Computed values

## tetragonal CuV (space group P4/mmm, no. 123)
M06-SX results
theoretical energy band gap: 0.00 eV

## orthorhombic Al3NiLuLa2Ge2 (space group Amm2, no. 38), +3% axial strain in the [010] direction
MACE-MPA-0 (machine-learned potential) results
elastic strain energy: 2.336 meV/atom
applied uniaxial stress (σ > 0 for tension): 1.170 GPa